Computed values

Q: What does PBEsol (partly with r²SCAN force constants) + T-matrix and Boltzmann transport give for a manganese dopant on a carbon site in 3C-carborundum (defect charge +2, 2S = 3, off-center Mn (vacancy-interstitial-like geometry), n<sub>def</sub> = 1×10²⁰ cm⁻³, phonon-carrier scattering not included) (remark: the same calculation in r2SCAN missed its lab check on dopants that give free carriers; leaves out scattering by the defect's spin or reorientation; may not be converged in the phonon mesh; from a small supercell, whose images affect the defect strongly)?
A: The phonon thermal conductivity at room temperature with the defect's mass mismatch but unchanged force constants is 261 W/m·K.